Q: What does r2SCAN meta-GGA give for ThMgAsN (P3m1)?
A: The theoretical energy gap is 1.69 eV.